Calculated properties

Compound & Space group & Case & Functional & Remark & Result \\
\hline
monoclinic HfO2 & P21/c & S on O's site next to W on Hf's site, charge +2, on the O site with 3 Hf at 2.04 to 2.14 Å, atom: W with 6 O at 1.87 to 2.17 Å and 1 S at 2.28 Å, part of the defect & DFT (r2SCAN) & - & Bader charge of W (ground state) 2.84 e \\
clean (110) surface of tungsten & - & surface W atom (bonded to 10 W, and to F of the adsorbate; 0.1 Å above the adsorbate-free surface's top heavy atom; one of 4 alike) beside reacted CF3 (split into CF (on W) and 2 × F (on W)), surface coverage 0.88 nm⁻² & r2SCAN on r2SCAN+rVV10 geometries & other products may be lower & Bader charge of W (ground state) 0.23 e; Bader charge of W (with the core hole, counting its charge) -0.32 e; range of the initial-state W 4f7/2 shifts over the like atoms (highest less lowest) 0.15 eV \\